Calculated properties

Calculations on ZnAl2GeN4 [Pmn21] with the Bethe-Salpeter equation for an X-ray absorption spectrum (on r2SCAN's bands) (remark: at one of N's 3 sites) yield a X-ray absorption cross section at the first maximum of the nitrogen K edge from the Bethe–Salpeter equation of 2.63 Mb.

Calculations on Ta6GaC4 [Cmcm] with r²SCAN yield a mass per unit volume of 14.24 g/cm3, an energy above the lowest-energy combination of other phases of 42 meV/atom, an energy of cohesion of 8.00 eV/atom and a DOS at EF of 0.34 per eV per atom.

Calculations on the (310) Tl2CdSnTe4 surface [I-42m] with r²SCAN yield a surface formation energy of 0.23 J m-2.

With Boltzmann equation in r2SCAN+U, we obtain for Sr2CuTeO6 [I4/m] a wave-like tunneling fraction of the lattice thermal conductivity at room temperature from the Boltzmann transport equation with r2SCAN+U of 13.00 % and a mean relative phonon linewidth at room temperature (r2SCAN+U) of 4.0 %.

With DD-RSH-CAM with spin-orbit coupling, we obtain for Nb9O21(AsO4) [C2] a theoretical lowest direct band-to-band transition energy minus band gap in DD-RSH-CAM of 0.07 eV.

Calculations on the (321) Cd4Al6O12Te surface [I-43m] with r²SCAN (remark: may be polar) yield a surface formation energy of 1.35 J m-2.

With r²SCAN, we obtain for ScZr3O [Pm-3m] an average volume per atom of 18.8 Å^3/atom.

With HSE, we obtain for NaGe2N3 [Cmc21] a net magnetic moment μ of 0.00 Bohr magnetons per atom.

Calculations on KGaTe2 [I-42d] with r2SCAN+rVV10 yield a ΔHf of -0.79 eV/atom.

With r2SCAN+rVV10, we obtain for rock-salt BaPo a ΔHf of -1.87 eV/atom.

Calculations on HfRhSi [Pnma] with r²SCAN yield a rigidity modulus of 108 GPa and an E of 276 GPa.

With r²SCAN, we obtain for the (10-12) BaCu2GeS4 surface [P3121] a surface formation energy of 0.54 J m-2.

Calculations on wurtsalt ZnZrN2 [P3m1] with an optimally tuned hybrid (PBE-based, with a spin-orbit correction) yield a theoretical smallest vertical gap minus fundamental gap at the optimally tuned hybrid level of 0.69 eV.

Calculations on BaPb2Bi2 [R-3m] with r2SCAN+rVV10 yield a ΔHf of -0.49 eV/atom.

With r2SCAN+rVV10, we obtain for the (001) SrTiN2 surface [P4/nmm] an ionization potential of 2.72 eV.

With r²SCAN, we obtain for the (10-4) surface of Sc6Ni2N [P21/c] (no spin) a surface formation energy of 1.44 J m-2.